## M-phase (P21/c) ZrO₂ (111) film with 8 layers of metal ions and vacuum on both sides, bare
r2SCAN+rVV10 results
remark: not checked against measurements; the k-mesh can miss a band edge
depth of the bulk conduction band minimum below the mean vacuum level of the two faces: 3.09 eV

## freestanding anatase-phase (I41/amd) TiO₂ nanosheet with (100) faces and 8 cation layers, 2×1 cell, with 4 H2O taken up on each face per 72 Å² cell
r2SCAN+rVV10 results
remark: not checked against measurements; sensitive to the arrangement of H; the k-mesh can miss a band edge
depth of the bulk conduction band minimum below the mean vacuum level of the two faces: 4.14 eV

## vacuum-separated HfO₂ (110) slab containing 7 cation planes and constructed from the tetragonal structure (space group P42/nmc), indexed on a 3.6 × 3.6 × 5.2 Å cell, bare, held to its symmetry
HSE06 on r2SCAN+rVV10 geometries results
remark: not checked against measurements; keeps its phase only while its symmetry is held; the k-mesh can miss a band edge
depth of the bulk conduction band minimum below the mean vacuum level of the two faces: 2.82 eV

## isolated slab with 4 metal-atom layers built from bulk antipolar Pbca Hf₀.₅Zr₀.₅O₂ in the (010) orientation, indexed on a 10.0 × 5.2 × 5.1 Å cell, Hf and Zr in alternate planes, bare
one-shot HSE06 on r2SCAN+rVV10 orbitals and geometries results
remark: not checked against measurements; the k-mesh can miss a band edge
depth of the bulk conduction band minimum below the mean vacuum level of the two faces: 4.06 eV

## 10-cation-layer free-standing (112̄0) slab of hexagonal wurtzite AlN (P63mc), at -2% biaxial strain, bare
r2SCAN+rVV10 results
remark: not checked against measurements; the k-mesh can miss a band edge
depth of the bulk conduction band minimum below the mean vacuum level of the two faces: 1.01 eV

## freestanding (110)-oriented cubic fluorite CeO₂ (Fm-3m) film 8 cation layers thick, with 1 NH3 taken up on each face per 42 Å² cell
one-shot HSE06 on r2SCAN+rVV10 orbitals and geometries results
remark: not checked against measurements; sensitive to the arrangement of H; one-shot gaps come out too wide in this compound; the k-mesh can miss a band edge
depth of the bulk conduction band minimum below the mean vacuum level of the two faces: 0.98 eV

## 10-cation-layer free-standing (112̄0) slab of hexagonal wurtzite GaN (P63mc), at -2% biaxial strain, bare
one-shot HSE06 on r2SCAN+rVV10 orbitals and geometries results
remark: not checked against measurements; the k-mesh can miss a band edge
depth of the bulk conduction band minimum below the mean vacuum level of the two faces: 3.21 eV